Crystal  System  Theory  Remark  log10 of the ratio of the uptake rate on Mo(110) to that on SiO₂ at 250 °C  log10 of the ratio of the uptake rate on Mo(110) to that on SiO₂ at 400 °C  log10 of the ratio of the uptake rate on Mo(110) to that on SiO₂ at 550 °C
Mo(110) (clean) vs. a-SiO₂ (4.1 OH nm⁻²)  initial uptake of MoOCl4 after the inhibitor pyridine (100 Pa; a layer with a one-molecule gap in each cell wherever it stays), partial pressure of the precursor: 10 Pa  transition-state theory on rev-vdW-DF2//r2SCAN+rVV10 (no better than guessing on published processes)  this method missed its lab check on sticking probabilities; first steps on ideal surfaces, not a film's selectivity; one patch of a glass that a learned potential made; the slab has a lower form; this approach missed its lab check on selectivity; uptake on Mo(110) is rough  2.3  2.9  3.2